First-principles data

At the rev-vdW-DF2 on r²SCAN+rVV10 geometries level, one Cl atom interacting with a free-standing 1H-WS₂ monolayer containing one V_S on its top face (remark: barely checked against measurements) shows an adsorption energy at the most favorable site (isolated-atom reference, positive if exothermic) of 2.86 eV, an adsorption energy vs ½ Cl₂ at the lowest-energy site of -1.44 eV and a change in adsorption energy from the pristine sheet to the deepest site, negative if more strongly bound of -1.90 eV.

At the B3LYP-D4/C-PCM level, H₃O⁺-mediated hydrolysis of the Ge–O bond of GeH₃-OH in water (3 additional explicit H₂O, etchant at 1 mol L⁻¹, associative reaction path) (remark: this method missed its lab check) shows a G(top) − G(bottom) at 25 °C for the two points that set the ωB97M-V barrier of 30.8 kJ mol⁻¹.

At the r2SCAN meta-GGA level, an ordered alloy with Al substituting for 1 of 16 Ge atoms in Ge (#227) (F-43m Ge₁₅Al cell, zero net charge, [111] tensile loading, transverse and shear stresses relaxed) shows a lateral strain in the [1-10] direction at 1% elongation of -0.2 %, a lateral strain in the [1-10] direction at 2.5% elongation of -0.5 %, a lateral strain in the [1-10] direction at 5% elongation of -0.9 %, a lateral strain in the [1-10] direction at 7.5% elongation of -1.2 %, a lateral strain in the [1-10] direction at 10% elongation of -1.4 % and a lateral strain in the [1-10] direction at 12.5% elongation of -1.7 %.

At the r2SCAN meta-GGA level, SiC (#186) (wurtzite-type, stretched along [0001] with transverse and shear stresses relaxed to zero) shows a transverse strain ε⊥ orthogonal to [2-1-10] and the load under an applied tensile strain of 1% of -0.1 %, a transverse strain ε⊥ orthogonal to [2-1-10] and the load under an applied tensile strain of 2.5% of -0.2 %, a transverse strain ε⊥ orthogonal to [2-1-10] and the load under an applied tensile strain of 5% of -0.3 %, a transverse strain ε⊥ orthogonal to [2-1-10] and the load under an applied tensile strain of 7.5% of -0.3 %, a transverse strain ε⊥ orthogonal to [2-1-10] and the load under an applied tensile strain of 10% of -0.4 % and a transverse strain ε⊥ orthogonal to [2-1-10] and the load under an applied tensile strain of 12.5% of -0.4 %.

According to optB88-vdW//rev-vdW-DF2, the reaction Cu(P(CH3)3)(Cp)* → Cu(cyclo[CCHCHCHCH])(P(CH3)3)* + H* on Al/Cu-terminated θ-CuAl2(101) (remark: this method puts whole depositions too far uphill; a bond is so stretched that an adsorbate may be little more than its pieces) has a reaction energy at infinite separation of the adsorbed species of -0.07 eV.

At the PBE0-D3(BJ)/SMD//B3LYP-D4 level, the aqueous-phase attack of the H₂PO₄⁻ ion that cleaves the Si–N bond of Si(NHSiH₃)F₂-NHSiH₃ (a cluster representing silicon nitride) (plus 3 explicit H2O, etchant conc. 1 M, proceeding associatively on a path other than the lowest found) (remark: this method missed its lab check; ωB97M-V's Si-N barriers are far below those from measured etch rates) shows a Gibbs energy of activation at 25 °C taken as the largest increase from the reactants or any preceding minimum of 43.3 kJ mol⁻¹.

At the HSE06 on r²SCAN geometries level, an H atom (neighbours Zn at 1.70 Å (which has 3 O), In at 2.15 Å (5 O); nearest O at 2.58 and 2.64 Å; H at 1.70 Å) at two interstitial H from a split H2 (charge 0; as one H on metal and a hydroxyl; the metals nearest to either H are Zn at 1.7 Å, In at 2.1 Å, In at 2.6 Å, In at 2.8 Å and In at 2.9 Å) in a-InZnO (In:Zn = 2:1) (remark: such values missed their lab check, which had only other elements; a learned potential made the glass) shows a ²H quadrupole coupling constant C_Q of 0.035 MHz and an asymmetry parameter η of the electric field gradient tensor of 0.53.

At the binary-encounter-Bethe (BEB) theory on Hartree-Fock orbitals with an ωB97M-V threshold level, gaseous Te(tBu)Cl (name: (tert-butyl)chlorotellurium) (remark: not checked against measurements) shows an ionization rate constant Kiz for Maxwellian electrons at Te = 2 eV of 8.5e-16 m³/s, an ionization rate constant Kiz for Maxwellian electrons at Te = 3 eV of 5.4e-15 m³/s, an ionization rate constant Kiz for Maxwellian electrons at Te = 5 eV of 3e-14 m³/s and an ionization rate constant Kiz for Maxwellian electrons at Te = 10 eV of 1.4e-13 m³/s.

At the rev-vdW-DF2 level, the elementary step HI* → H* + I* on the Si-terminated NiSi₂(111) surface bearing 6.9 pre-adsorbed I per nm² (supercell area of 1.15 nm²) shows an I-H bond length in the transition state (breaking bond) of 2.58 Å, an abs(ν_imag) at the TS, rigid slab of 587 1/cm, a Bader charge on the adsorbate in the transition state (net) of -0.80 e and a ΔE_ZPE‡ for the forward reaction of -0.01 eV.

At the HISS level, an O vacancy with one H inside, in amorphous SnZnO (cation ratio Sn:Zn = 1:1) (remark: a learned potential made the glass; not checked against measurements; some of its traps are shallow in r2SCAN, and may ionise in a larger cell) shows a standard deviation of the (+1/-1) charge transition level over sites of 0.40 eV and a spread (1σ) of the +1/-1 defect transition level over sites, once any downhill hop has occurred in each charge state of 0.25 eV.

At the rev-vdW-DF2 level, individual Ca atom on a free-standing 1H-TaS₂ monolayer in which O occupies one S site of the upper S plane (landing site for approach from below) shows a q_Bader(Ca) of 1.46 e, a Hirshfeld magnetic moment of Ca of 0.00 μB, a net magnetic moment (spin) of 0.0 μB and a shortest Ca–S distance d_min of 2.56 Å.

According to PW6B95-D3(BJ)//ωB97X-D3(BJ), B(CH₃)₃ + OH → B(CH₂)(CH₃)₂ + H₂O (abstraction, gas phase) has a heat of reaction ΔH at 298 K of -87.8 kJ mol⁻¹.

At the harmonic transition-state theory on RPBE//rev-vdW-DF2 level, the reaction O2* → 2 O* on Rh(111) precovered with 2.5 Me-amd per nm² (1.57 nm² cell, Me-amd: N,N'-dimethylacetamidinate) (remark: any barrier to entering the layer is left out) shows a log10 of the unblocked reaction probability per gas-surface encounter at 300 °C (no blocking by the layer) of 0.0.

At the r²SCAN+rVV10 level, the etch step (*Si)GeCl3 + *Si-Cl → *Si-*Si + GeCl4(g), where the two that stay were already bonded before the step (GeCl4 leaving, with a neighbour's Cl; once the site has reacted with 2 HCl) on Cl-terminated Si₀.₅Ge₀.₅(100)-(2×1) with one Cl per dimer atom (initial d(Ge-Cl) = 2.15, 2.15, 2.15 Å and d(Ge-Si) = 2.43 Å at the reacting Ge, 2.43 Å bond broken, cell area 1.22 nm²) (remark: this method missed its lab check on barriers; includes the strain of a crowded layer; one random arrangement of the alloy) shows an activation barrier of 1.87 eV and an effective activation energy Ea,eff (largest rise from any state to any subsequent state, desorption included) of 1.95 eV.

According to r²SCAN+rVV10, layered hexagonal AlN co-doped with 4.17 cat% Sr and 4.17 cat% Hf, held flat (stress-free, Al₄₄Sr₂Hf₂N₄₈ SQS supercell, one configuration) has an average Bader charge per Al atom of 2.52 e, an average Bader charge per Sr atom of 1.35 e, an average Bader charge per Hf atom of 2.37 e and an average Bader charge per N atom of -2.46 e.

According to PBEsol on rescaled r²SCAN geometries, one additional C atom incorporated in an amorphous Mo₂C matrix (in one cell, at the highest saddle of the easiest endless path, with nearby atoms Mo 1.91, Mo 1.98, Mo 2.14, Mo 2.15, C 2.18 Å away, without zero-point energy) (remark: not checked against measurements; exchange with the host's own atoms wasn't searched, and may be easier; for H in metallic glasses such barriers are mostly above the measured ones; a learned potential made the glass) has a permeation barrier per C atom with respect to diamond of 2.12 eV and an activation energy for diffusion of 2.71 eV.

At the r²SCAN on r²SCAN+rVV10 geometries level, the reaction Ca-O + NH3 → Ca-NH2 + H-O of one molecule with one Ca-O bond in non-crystalline CaMgSi₂O₆ (attack at Ca in 7-fold O coordination, breaking a typical 2.41 Å bond to O, which has 1 Si and 3 Ca nearest neighbors and bond angles of 98°, 101° and 161° with that bond) (remark: not checked against measurements; a learned potential made the glass; other bonds change too; the search is unsure in glasses with a metal; includes a lasting rearrangement of the glass) shows an energy of the pre-reaction complex relative to the gas-phase molecule and the bare glass of 0.24 eV.

According to r2SCAN meta-GGA, the Si–Mn complex (Si_Ga–Mn_Ga) in hexagonal GaN (charge 0, Cs symmetry, local vibrational mode: the 8th highest of 8, in a phonon gap) has a KE(defect Si)/KE(mode) of 0.39, a mode kinetic energy fraction on N at 1.74 Å from the defect's Si of 0.11, a KE(N)/KE(mode) for N at 1.78 Å from defect Si (higher ratio of 2 such atoms) of 0.06, a mode kinetic energy fraction on N at 1.79 Å from the defect's Si of 0.06, a proportion of the vibrational mode's kinetic energy carried by an N neighbour 1.78 Å away from the Si of the defect (lesser share of 2 such neighbours) of 0.06 and a mode KE fraction on one nearby Mn of 0.05.

At the LAK on r²SCAN geometries level, F-43m ZnSe containing 3.4×10²⁰ cm⁻³ of P_Se defects (1.56% of Se sites) (without spin-orbit coupling, periodic arrangement of neutral dopant atoms, undoped bulk r2SCAN cell dimensions) (remark: not checked against measurements) shows a number of free holes contributed by each dopant atom of 1.

According to BEEF-vdW on rev-vdW-DF2 geometries, an ordered monolayer of the alcohol C10H5F17O (R-OH → RO* + H*, R = 1H,1H,2H,2H-perfluorodecyl, H* on a surface anion) on bare monoclinic ZrO2(001) (remark: not checked against measurements; the surface may rebuild to a lower form; a small difference, which magnifies errors; at one density or more, the reference surface relaxed to a lower form) has a differential reaction energy per molecule from 1.86 to 2.48 molecules/nm² (negative = favorable) of -1.5 eV.

At the RPBE//r²SCAN+rVV10 level, the etch step (*C)2(*CH)CH + I(g) → (*C)2(*CH)C• + HI(g) (I• taking H) on 2×1 dimer-reconstructed diamond(100) surface, one H per dimer atom (1.01 nm² supercell) (remark: r2SCAN+rVV10 missed its lab check on barriers; no saddle was found; semilocal DFT tends to lower or remove radicals' barriers; the gas has taken charge in one state, which semilocal DFT tends to put too low) shows a barrier height measured from the adsorbed state of 1.42 eV.

According to ωB97M-V//ωB97X-D3(BJ), the gas-phase protolysis SiF4 + (CH3)2NNH2 → SiF3NHN(CH3)2 + HF (remark: this method missed its lab check on activation energies) has an enthalpy of activation at 298 K (singlet pathway, from separated reactants) of 98.4 kJ mol⁻¹.

At the r²SCAN on r²SCAN+rVV10 geometries level, the reaction S-S + CH3OH → S-OCH3 + H-S of one molecule with one S-S bond in amorphous GeS2 (at one 2.05 Å bond picked as typical, with the attacked S bonded to 1 S and 1 Ge, and the leaving S to 1 S and 1 Ge at an angle of 93° to the bond) (remark: not checked against measurements; a learned potential made the glass) shows an energy of the pre-reaction complex relative to the gas-phase molecule and the bare glass of 0.03 eV.

According to rev-vdW-DF2, the reaction TiI4(g) + N2H4(g) → TiN(s) + 1/2 N2(g) + 4 HI(g) (remark: this method missed its lab check, putting depositions too far uphill) has an electronic energy of reaction of 0.46 eV, a ΔG_rxn (200 °C, each gas at 1 bar) of -1.59 eV, a ΔG_rxn (300 °C, each gas at 1 bar) of -1.90 eV and a ΔG_rxn (400 °C, each gas at 1 bar) of -2.20 eV.